| Compound | Space group | System | Theory | Remark | Electron affinity [eV] |
|---|---|---|---|---|---|
| CoAlO3 | R-3 | (11-20) surface, 4.8 Å film | PBE+U | - | 5.8 |
| (11-20)-oriented ordered Sn₀.₂₅Si₀.₇₅C surface | P3m1, No. 156 | 6.4 Å film | GGA-PBE | - | 4.5 |
| diamond-cubic Ge | Fd-3m | (001) surface, 5.7 Å film, hydrogen-capped | PBE+D3(BJ) | - | 3.3 |
| La2YScO6 | Cm | (010) surface, 3.7 Å film | LDA | - | 1.7 |
| ordered SnSe₀.₇₅S₁.₂₅ | Cm, No. 8 | ultrathin sheet, 1 layer | HSE06 | doubtful | 5.1 |
| (11-20)-oriented Ga₂NAs surface | P3m1, No. 156 | 3.6 Å film | GGA-PBEsol | - | 3.3 |
| (001)-oriented bcc Hg surface | - | 7.6 Å film | r2SCAN+D3(BJ) | - | 4.0 |
| (110)-oriented Ca₂ZnN₂ surface | I4/mmm, No. 139 | 10.0 Å film | PBE+D3(BJ) | - | 2.6 |
| ZrSn₂SeS₅ | - | ultrathin sheet | WC | doubtful | 5.6 |
| (11-20)-oriented ordered Mg₀.₅Cd₀.₅S surface | P3m1, No. 156 | 4.1 Å film | PBE+D3(BJ) | - | 3.5 |
| (11-20)-oriented ordered CdS₀.₅Se₀.₅ surface | P3m1, No. 156 | 6.4 Å film | PBE+D3(BJ) | - | 4.1 |
| ZnSnSb2 | - | (110) film, about 9 Å thick, with As for the outermost Sb | PBE+D3 | - | 4.4 |
| (100)-oriented ordered Hf₀.₅Ti₀.₅O₂ surface | I-4m2, No. 119 | 7.7 Å film | GGA-PBE | - | 3.7 |
| ordered Mo₀.₅W₀.₅S₂ | - | ultrathin sheet | r²SCAN | - | 4.2 |
| MgCdSSe | P3m1 | (11-20) surface, 12.5 Å film | HSE06@PBE | - | 3.8 |
| ferroelectric LiTaO3 | R3c | (11-20) surface, 10.4 Å film | GGA-PBE | - | 3.2 |